According to transition-state theory on rev-vdW-DF2//r2SCAN+rVV10, bis(tert-butylimido)bis(dimethylamido)molybdenum adsorbed on a full inhibitor layer of butylphosphonic acid (bound by BuPO3H2 + OH* → PC4H10O3* + H2O; 3.4 per nm²) on amorphous SiO2 with 4.1×10¹⁴ OH/cm² (1.45 nm² cell, gas at 10 Pa) (remark: not checked against measurements; one patch of a glass that a learned potential made; the slab has a lower form; with estimated vibrations) has a log10 of the equilibrium fractional coverage by the intact molecule, ignoring reactions (250 °C) of -8.3.

At the transition-state theory on rev-vdW-DF2//r2SCAN+rVV10 level, H2 adsorbed on amorphous Si3N4 with 4.3 NH2 and 4.3 NH per nm², carrying the product of Mo(cht)(CO)3 → Mo(cht)(CO)2* + CO (1.16 nm² cell, gas at 10 Pa) (remark: not checked against measurements; one patch of a glass that a learned potential made; the slab has a lower form) shows a log10 of the equilibrium fractional coverage by the intact molecule, ignoring reactions (250 °C) of -8.0.

At the transition-state theory on r2SCAN+rVV10 level, HfCl4 adsorbed on Ru(0001) surface covered by a quarter monolayer of oxygen on hcp sites in a (2×2) pattern (1.01 nm² cell, gas at 10 Pa) (remark: not checked against measurements) shows a log10 of the equilibrium fractional coverage by the intact molecule, ignoring reactions (250 °C) of 0.0.